Calculated properties

monoclinic Ni₄TeSSe₆ in No. 8; LDA; calculated electronic band gap: 0.00 eV
MgIn7La4Pt2Li2 in P1; HSEsol; calculated electronic band gap: 0.00 eV
MoIr, film with its surfaces parallel to the (110) planes, about 10 Å thick ({100} on the underlying cubic axes), with Co for the outermost Ir; vdW-DF-cx; calculated electronic band gap: 0.00 eV
tetragonal Ba₂Sr₂SO₃ in No. 139; LDA (VWN); calculated electronic band gap: 1.65 eV